Calculated properties

With r2SCAN meta-GGA, we obtain for orthorhombic intermetallic Ba4Zn3Ga (Pmm2, #25) an elastic constant (C11) of 52.6 GPa, an elastic constant (C12) of 10.9 GPa, an elastic constant (C13) of 12.5 GPa, an elastic constant (C22) of 42.5 GPa, an elastic constant (C23) of 18.0 GPa and an elastic constant (C33) of 38.2 GPa.
With r2SCAN meta-GGA, we obtain for orthorhombic strontium palladium platinum nitride (Sr2PdPtN2) (Pmmm, #47) a bulk modulus of 101 GPa.
With r2SCAN meta-GGA, we obtain for CaSi2B2O8 (P-1) an elastic constant (C24) of 11.0 GPa, an elastic constant (C25) of -1.4 GPa, an elastic constant (C26) of -3.1 GPa, an elastic constant (C34) of -56.7 GPa, an elastic constant (C35) of 18.9 GPa and an elastic constant (C36) of 17.5 GPa.
With r2SCAN+U, we obtain for monoclinic CaV2(PO4)3 (C2, #5) a formation energy of -2.71 eV per atom.
Calculations on rhombohedral titanium iridium sulfide (Ti3IrS6) (R-3, #148) with r2SCAN meta-GGA yield an elastic constant (C11) of 175 GPa, an elastic constant (C12) of 48.3 GPa, an elastic constant (C13) of 59.3 GPa, an elastic constant (C33) of 179 GPa, an elastic constant (C44) of 73.6 GPa and an elastic constant (C14) of -2.4 GPa.
With r2SCAN meta-GGA, we obtain for BiPd3O6 (Cmmm) a resistivity times mean free path along worst axis of 48.6 ×10⁻¹⁶ Ω m².
With r2SCAN meta-GGA, we obtain for cubic intermetallic YScAgAu (F-43m, #216) a shear modulus of 25.2 GPa, a Young's modulus of 69.1 GPa, a Poisson ratio of 0.37, a density of 8.46 g/cm³, a hydrostatic bulk modulus of 91.5 GPa and a universal anisotropy index of 0.02.
With r2SCAN meta-GGA, we obtain for orthorhombic intermetallic LaPdSn3 (Pmn2_1, #31) a reflectance (450 nm) of 60 %, a reflectance (550 nm) of 60 %, a reflectance (633 nm) of 60 % and a reflectance (650 nm) of 60 %.
Calculations on tetragonal intermetallic Ta2FeNiSn2 (I-42d, #122) with r2SCAN meta-GGA yield a formation energy of -0.16 eV per atom.
With r2SCAN meta-GGA, we obtain for tetragonal lanthanum zinc germanide (LaZn2Ge2) (I4/mmm, #139) a reflectance (450 nm) of 58 %, a reflectance (550 nm) of 61 %, a reflectance (633 nm) of 64 % and a reflectance (650 nm) of 65 %.
Calculations on monoclinic Ti4PS5 (C2/m, #12) with r2SCAN meta-GGA yield an elastic constant (C46) of -10.6 GPa.
With r2SCAN meta-GGA, we obtain for orthorhombic intermetallic Ti2NiPt (Pmmn, #59) a mean Bader basin volume (Ti) of 10.0 Å³, a mean Bader basin volume (Ni) of 16.9 Å³ and a mean Bader basin volume (Pt) of 22.8 Å³.
Calculations on orthorhombic calcium iron nitride (Ca3FeN3) (Cmcm, #63) with r2SCAN meta-GGA yield an energy above hull of 0.0 meV/atom, a cohesive energy of 4.54 eV/atom and a density of 3.40 g/cm³.
Calculations on the 189Os Mössbauer spectrum of Na2ZrOsO6 (Fm-3m) with r2SCAN meta-GGA yield an isomer shift against a source of ¹⁸⁹Ir (Os) of -1.09 mm/s.
With r2SCAN meta-GGA, we obtain for L10 AgAu (P4/mmm, #123) a states at the Fermi level of 0.26 per eV per atom.
With r2SCAN+rVV10, we obtain for orthorhombic Cd3SeS2 (Fdd2, #43) a hole mass (along a) of 0.73 m_e, a hole mass (along c) of 0.86 m_e and a hole mass (along b) of 0.99 m_e.
Calculations on NaBrF6 (R-3) with r2SCAN shifted to the HSE06 gap yield an onset of direct absorption at 1 per μm of 5.37 eV, a calculated onset above band gap of 0.01 eV, an onset of direct absorption at 10 per μm of 5.38 eV, a direct absorption at 589 nm of 0.00 per μm and an efficiency of an ideal solar cell 0.5 μm thick by direct absorption of 0.0 %.
With r2SCAN meta-GGA, we obtain for tetragonal magnesium nickel germanide (MgNi9Ge2) (P4/mmm, #123) a reflectance (450 nm) of 62 %, a reflectance (550 nm) of 67 %, a reflectance (633 nm) of 67 % and a reflectance (650 nm) of 68 %.
With r2SCAN meta-GGA, we obtain for Ag3RhBr2F6 (C2/m) a mean Bader basin volume (Ag) of 18.5 Å³, a mean Bader basin volume (Rh) of 10.8 Å³, a mean Bader basin volume (Br) of 28.3 Å³ and a mean Bader basin volume (F) of 13.9 Å³.
With r2SCAN meta-GGA, we obtain for LaPd2In2 (I4/mmm) a plasma frequency of 5.38 eV, a rms Fermi velocity of 6.06 ×10⁵ m/s, a resistivity times mean free path of 10.8 ×10⁻¹⁶ Ω m², a lowest plasma frequency of 3.72 eV, a highest plasma frequency of 6.05 eV and a resistivity times mean free path along best axis of 8.53 ×10⁻¹⁶ Ω m².
Calculations on hexagonal Mn3Ni3AsP2 (P-62m, #189) with r2SCAN meta-GGA yield a nearest neighbours (Ni–P) of 2.24 Å, a nearest neighbours (Ni–As) of 2.40 Å and a nearest neighbours (Mn–As) of 2.51 Å.
Calculations on Ti4AgIn (Cmmm) with r2SCAN meta-GGA yield a states at the Fermi level per eV per atom of its element (Ti 3d) of 0.70, a states at the Fermi level per eV per atom of its element (Ag 4d) of 0.051, a states at the Fermi level per eV per atom of its element (In 5s) of 0.015 and a states at the Fermi level per eV per atom of its element (In 5p) of 0.35.
With r2SCAN meta-GGA, we obtain for Cu2PS4 (I-42m) a mean Bader charge (Cu) of 0.64 e, a mean Bader charge (P) of 1.46 e and a mean Bader charge (S) of -0.68 e.
With r2SCAN meta-GGA, we obtain for tetragonal lanthanum nickel rhodium boride (LaNiRh2B) (P4/mmm, #123) a formation energy of -0.62 eV per atom.
Calculations on tetragonal cerium thorium oxide (Ce2Th3O9) (I-4m2, #119) with r2SCAN+U yield a mean Bader charge (Ce) of 2.06 e, a mean Bader charge (Th) of 2.77 e and a mean Bader charge (O) of -1.38 e.
Calculations on VNi2Rh5 (Fmm2) with r2SCAN meta-GGA yield a nearest neighbours (V–Rh) of 2.56 Å, a nearest neighbours (Rh–Rh) of 2.59 Å and a nearest neighbours (V–Ni) of 2.59 Å.
With r2SCAN+rVV10, we obtain for orthorhombic lanthanum iron carbide (La2FeC) (Immm, #71) a mean Bader basin volume (La) of 33.0 Å³, a mean Bader basin volume (Fe) of 22.1 Å³ and a mean Bader basin volume (C) of 13.6 Å³.
With r2SCAN meta-GGA, we obtain for triclinic Bi2O3(SeO4) (P1, #1) a calculated band gap of 0.90 eV.
Calculations on hexagonal discandium carbide (Sc2C) (P6_3/mmc, #194) with r2SCAN meta-GGA yield a mean interband ε2 from 800 to 2500 nm of 11.
With r2SCAN meta-GGA, we obtain for tetragonal intermetallic Fe2AuAl3 (P4/mmm, #123) a wavelength (dip in reflectance) of 480 nm and a reflectance (dip in reflectance) of 41 %.
With r2SCAN meta-GGA, we obtain for CaLa2YS4 (P2/m) a permittivity at 633 nm (ε1) of -1.1 and a permittivity at 633 nm (ε2) of 1.9.
With r2SCAN meta-GGA, we obtain for Ir6In5B2 (P-62m) (remark: metallic, and in good metals electrons carry most of the heat) a bulk over shear modulus of 2.41, a longitudinal sound speed of 4.52 km/s, a transverse sound speed of 2.33 km/s, a mean sound speed of 2.61 km/s, a Debye temperature of 305 K and a minimum lattice thermal conductivity of 0.79 W/(m K).